α-cristobalite SiO2(101) with 4.9 single silanols per nm², loss peak (mostly the O-H stretch of OH bonded to Zr; the lower in wavenumber of 2 such) in the infrared difference spectrum (after less before, reacting groups only, field normal to the surface, 20 cm-1 line width) of the step Zr-O-H* + Hf(NMe2)4 → Zr-O-Hf(NMe2)3* + HNMe2 (earlier: ZrCl4 binds at O-H and loses Cl as HCl, then H2O replaces the grafted group's Cl with OH, releasing HCl (three times)), 1.6 nm² cell
functional: r2SCAN+rVV10
remark: not checked against measurements; the product may have lower forms
IR intensity loss per cell (equivalent single line of the same peak height): 17 km/mol